Calculated properties

formula; system; functional; remark; segregation energy of Ca from the film's middle, negative if favorable [eV per Ca]
unsupported (101) thin film of I41/amd anatase TiO2 with a thickness of 6 metal-atom layers; 2×1 cell, bare, doped with 1 Ca for Ti and 1 O vacancy per 39 Å² cell, dopants in the second cation layer; LDA on r2SCAN+rVV10 geometries; the same calculation in r2SCAN+rVV10 missed its lab check; -0.084